Calculated properties

## interstitial hydrogen near the HfO$_{2}$/Ge(001) heterointerface, 0.5 Å into the Ge from interface 2, the lower (001) face of Ge against HfO2, bonded to 1 O at charge +1, bonded to 1 O at charge -1
TASK results
remark: one site in one model; the H stays a proton, with its electrons on the stack's own atoms; its depth differs with its charge; the same calculation in HSE06 missed its lab check
(+1/-1) charge transition level above the Ge VBM: 0.66 eV

## the reaction O2* → 2 O* on Ru(0001) precovered with 5.9 CH3 per nm², 1.02 nm² cell
rev-vdW-DF2 results
remark: this method missed its lab check on clean surfaces' barriers; an adsorbed state may be short-lived
activation energy from the adsorbed reactant: 0.05 eV

## InGaZnO$_{4}$ (amorphous, surface OH: 6.9 nm⁻²), band of the bend of OH bonded to Ga and In (mixed with the bend of OH bonded to two Zn; the 3rd highest in wavenumber of 4 such; one mode per cell) at the reacting site before the step O-H* + O-WF5* → (O)2WF4* + HF (earlier: WF6 binds at O-H and loses F as HF), 1.2 nm² cell
PBEsol results
remark: such values missed their lab check in r2SCAN+rVV10; one small patch, and a learned potential made the glass
harmonic frequency ω: 887 cm-1

## hydroxylated α-Al2O3(0001), with 15.3 bridging OH per nm², C atom (in C10H14IrO4; bonded to H and 2 C; C-C 1.40 to 1.42 Å) of the adsorbed product of the step O-H* + Ir(acac)3 → O-Ir(acac)2* + Hacac, coverage 0.73 per nm²
HSE06 ΔSCF on r2SCAN+rVV10 geometries results
remark: not checked against measurements; the product may have lower forms
core-level C 1s binding-energy shift (relative to C bonded to H and 2 C in gaseous Ir(acac)3): -1.61 eV

## Ru(EtCp)2 adsorbed on GaN(0001), with OH on three in four of the top Ga atoms and H2O on the rest, coverage 0.95 per nm², intact
r2SCAN+rVV10 results
remark: the slab has an unscreened polarization field; the surface is metastable, as it has a lower form
net Bader charge of the adsorbate: 0.01 e
E$_{vac}$(after adsorption) − E$_{vac}$(before adsorption): -0.14 eV

## hydroxylated wurtzite ZnO(0001) surface with 5.6 OH per nm² in bridge sites, surface O atom (bonded to H and Zn, and to Cl of the adsorbate; 0.6 Å above the adsorbate-free surface's top heavy atom) beside intact adsorbed Cl2, coverage 0.92 per nm²
r2SCAN on r2SCAN+rVV10 geometries results
remark: the slab has an unscreened polarization field; partly dissociated, with a bond stretched by over 18%; at best metastable, as a reacted form is lower; a bond of the surface opens; less sure, as electrons probably drifted into a level that the hole pulls down
QTAIM charge of O in the presence of the core hole, including the hole's charge: -0.71 e

## ZnEt2 adsorbed on bare β-Si3N4(10-10), coverage 0.76 per nm², intact
r2SCAN+rVV10 results
remark: at best metastable, as a reacted form is lower in r2SCAN+rVV10
surface preparation energy (distortion to the adsorption geometry): 0.83 eV
deformation energy of the adsorbate: 1.62 eV
adsorbate-slab interaction energy, excluding deformation energies: -4.14 eV
nonlocal dispersion contribution to the adsorption energy: -0.46 eV

## cuprite (Cu$_{2}$O), $\mathrm{Mg_{Cu}}$ center, net spin 0 μB at charge +1 and 1 μB at charge 0
HISS results
remark: it has rearranged away from the named sites; such values missed their lab check
E$_{em}$ for electron capture at q = +1 (vertical, if radiative): 0.49 eV
vertical electron photoionization energy of the defect in charge state 0: 1.00 eV
vertical optical emission energy, defect to valence band, charge 0 before capture: 1.85 eV
Franck-Condon photoionization energy for hole release from charge +1: 2.37 eV

## AlN, $\mathrm{Sc_{Al}}$–$\mathrm{v_{N}}$ center, charge -1, spin 1, about Cs symmetry, nucleus: Al with 3 N at 1.92 to 1.94 Å, 2.87 Å from the atom with the most spin, mean of 2 alike
HSE06 results
quadrupole coupling constant C$_{Q}$(²⁷Al): -3.30 MHz
EFG asymmetry parameter η: 0.74
local spin population from Voronoi analysis: 0.242 electrons
s contribution to the site's PAW-sphere spin magnetisation: 0.029 electrons
p-orbital spin population in the atom's PAW sphere: 0.044 electrons
integrated d spin density inside the atomic PAW sphere: 0.012 electrons

## Si-terminated TaSi$_{2}$(10-12) slab with one Zr atom substituted for Si in its uppermost atomic plane
r2SCAN+rVV10 on rescaled rev-vdW-DF2 geometries results
remark: the same calculation in rev-vdW-DF2 missed its lab check on pure metals
substitution energy of Zr for Si relative to bulk Zr and bulk Si: 0.91 eV
segregation energy ΔE$_{seg}$ referenced to a like site 4.2 Å beneath the surface (negative values favour this site): -0.95 eV

## gaseous GaHMe, name: hydrido(methyl)gallium
binary-encounter-Bethe (BEB) theory on G0W0 levels//ωB97X-D3(BJ) results
remark: not checked against measurements
electron-impact TICS at 8 eV: 0.0767 Å²
electron-impact TICS at 10 eV: 0.403 Å²
electron-impact TICS at 12 eV: 0.872 Å²
electron-impact TICS at 15 eV: 1.71 Å²
electron-impact TICS at 20 eV: 3.43 Å²
electron-impact TICS at 30 eV: 5.56 Å²

## α-cristobalite SiO$_{2}$(101) surface with 2.4 OSi(CH3)3 and 2.4 OH groups per nm², C atom (in a molecule with no bond to the surface; bonded to 3 H and C; one of 3 alike) of intact adsorbed (3-aminopropyl)triethoxysilane, coverage 0.61 per nm²
HSE06 ΔSCF on r2SCAN+rVV10 geometries results
remark: its lab check passed, but had no case like this; one of several forms of this termination
C 1s binding energy (referenced to the vacuum level of the adsorbate-free surface, calibrated to one measured line): 290.06 eV

## amorphous mixed oxide of indium, gallium and zinc in the atomic proportions 1:4:1, O atom (bonded to 1 In and 2 Ga; 3.64 Å from the defect) at interstitial H (charge -1; as a hydroxyl; nearest metals Ga at 2.3 Å, Zn at 2.6 Å, Ga at 2.6 Å, In at 2.8 Å and Zn at 2.9 Å)
LAK on r2SCAN geometries results
remark: such values missed their lab check; a learned potential made the glass; metals trap two of the electrons, and in HSE06 such forms are almost never as stable as charge +1; includes a lasting rearrangement of the glass
nuclear quadrupole coupling constant C_Q of ¹⁷O: 4.03 MHz

## monoclinic ZrO2 [P21/c], Ga on Zr's site next to Ga on Zr's site, charge -1, spin 1/2, about C1 symmetry, nucleus: O with 1 Ga at 1.91 Å and 2 Zr at 2.17 to 2.22 Å, 2.5 Å from the atom with the most spin
HSE06 results
remark: this charge is never the stable one
¹⁷O HFC principal value A$_{ii}$ (lowest in magnitude): -5.59 MHz
principal component of A(¹⁷O) with the second-largest magnitude: -6.12 MHz
¹⁷O HFC principal value A$_{ii}$ (greatest in magnitude): -65.9 MHz
core spin-polarisation contribution to A$_{iso}$(¹⁷O): 16.6 MHz

## 3C-SiC [F-43m], Pt on Si's site, in its lowest form at each charge
r2SCAN results
remark: not checked against measurements
lowest of the three principal elastic dipole components, charge +1, Fermi level pinned to the VBM (positive = lattice dilation): 6.7 eV
intermediate principal value of the force dipole tensor (elastic dipole, positive for dilation of the crystal) in the +1 charge state, E$_{F}$ at the valence band top: 6.7 eV
elastic dipole tensor, max. principal value (q = +1, E$_{F}$ at VBM, > 0 for expansion): 12.8 eV

## an extra N atom in amorphous Ta50N32O18, mean over cells, without zero-point energy
RPBE on rescaled r2SCAN geometries results
remark: not checked against measurements; a site's energy may be too low, if the glass itself settled; a most stable site has a host atom moved to another place, and a lower one may have been missed; a cell of the glass isn't fully settled; a learned potential made the glass
incorporation energy per atom at the most stable site (N$_{2}$ gas reference): -1.77 eV

## HiPr-amd adsorbed on Al-terminated Ni2Al3(10-11), HiPr-amd: N,N'-diisopropylacetamidine
r2SCAN+rVV10//rev-vdW-DF2 results
remark: the same calculation in rev-vdW-DF2 missed its lab check on binding energies
Gibbs free energy change on adsorption (harmonic) at 200 °C and 10 Pa: -0.81 eV
Gibbs free energy change on adsorption (harmonic) at 300 °C and 10 Pa: -0.47 eV
Gibbs free energy change on adsorption (harmonic) at 400 °C and 10 Pa: -0.14 eV

## monoclinic HfO$_{2}$, $\mathrm{La_{Hf}}$–$\mathrm{Sn_{Hf}}$ center, charge -1, atom: Sn with 6 O at 1.97 to 2.14 Å, part of the defect
PBEsol ΔSCF on r2SCAN geometries results
remark: such values missed their lab check, which had only other elements
ΔE$_{B}$(Sn 3d) relative to Sn_Hf (q = 0): -0.26 eV

## an In dangling bond (backed by two P and one O) near the interface of Al2O3 on In-terminated InP(001), 0.4 Å into the InP from interface 2, the lower cation-terminated (001) face of InP against Al2O3, total charge 0, reaction: In-H + H′2 → In-H′ + HH′
RPBE results
remark: one path at one site in one model; the products have a lower arrangement; not checked against measurements
product-state energy referenced to the isolated neutral passivated defect and gaseous H$_{2}$: 0.66 eV

## surface reaction CH$_{3}$OH(ads) → CH$_{3}$(ads) + OH(ads) on N(CH$_{3}$)$_{2}$-covered Mo(321) (3.6 N(CH$_{3}$)$_{2}$ per nm²), 1.11 nm² cell
harmonic transition-state theory on optB88-vdW//rev-vdW-DF2 results
remark: the same calculation in rev-vdW-DF2 missed its lab check on clean surfaces' barriers
log10 of the forward rate constant in s⁻¹ at 200 °C: 6.3
log10 of the forward rate constant in s⁻¹ at 300 °C: 7.5
log10 of the forward rate constant in s⁻¹ at 400 °C: 8.4
log₁₀(k_−1/s⁻¹), reverse step, per site with θ = 1 for each reacting adsorbate, T = 300 °C: -11.5
log10(reaction probability per collision from the gas) at 300 °C, site blocking by the layer ignored: -6.1

## scission of surface-bound Rh(CH$_{2}$CHCH$_{2}$)$_{3}$ into surface-bound Rh(CH$_{2}$CHCH$_{2}$)$_{2}$ and CH$_{2}$CHCH$_{2}$ on Rh(111) predosed with O to 10.2 atoms/nm², 1.57 nm² cell
harmonic transition-state theory on optB88-vdW//rev-vdW-DF2 results
remark: the same calculation in rev-vdW-DF2 missed its lab check on clean surfaces' barriers; an adsorbed state may be short-lived; the path may rise further; only an estimate, as no saddle converged; may be too fast, as any rise to the separated fragments isn't counted
log10 of the forward rate constant in s⁻¹ at 200 °C: 10.1
log10 of the forward rate constant in s⁻¹ at 300 °C: 10.5
log10 of the forward rate constant in s⁻¹ at 400 °C: 10.9

## beta-Ga$_{2}$O$_{3}$, $\mathrm{Si_{Ga}}$–$\mathrm{O_{i}}$ center, charge +1, at a 4-fold site of Ga and a 3-fold site of O, Cs symmetry, local vibrational mode: the 5th highest of 5, mainly a stretch of Si-O
r2SCAN results
remark: its lab check passed, but had no case like this; may lie within the host's longitudinal optical band
harmonic frequency ω: 833 cm-1
harmonic frequency with the defect's ²⁸Si replaced by ³⁰Si: 831 cm-1
¹⁸O-labelled mode wavenumber in the harmonic approximation (label replacing the ¹⁶O of the defect): 819 cm-1

## aqueous cleavage of the Hf-O bond of Hf(OH)3-OZr(OH)3 (a cluster model of doped or mixed HfO2) by F⁻, 3 further explicit waters, etchant at 1 mol/L, a path on which the metal first binds the new group
ωB97M-V/C-PCM//B3LYP-D4 results
remark: this method missed its lab check; the metal has fewer neighbors than in many solids, so may react far more easily than its film; the metal may hold too few waters; ωB97M-V's barriers on metals are below measured ones; forms with a further bridge, which can be much lower, were left out
activation free energy at 25 °C (largest rise from the reactants or any earlier minimum): 63.0 kJ mol⁻¹
decadic logarithm of the Eyring–Polanyi rate per bond in s⁻¹ at 25 °C with etchant at 1 mol dm⁻³: 1.8

## zircon-type ZrSiO$_{4}$, $\mathrm{Mn_{i}}$ diffusion, path: the lowest for long-range travel along one line, charge +3
PBEsol results
remark: not checked against measurements
migration barrier: 0.62 eV
activation volume for migration (positive when the barrier increases with pressure): 0.7 Å3